With r2SCAN, we obtain for NaCaWReO8 [I-4] a bulk modulus of 58 GPa.
Calculations on Ge5SeS4 [R3m] with r2SCAN yield a bulk modulus of 26 GPa.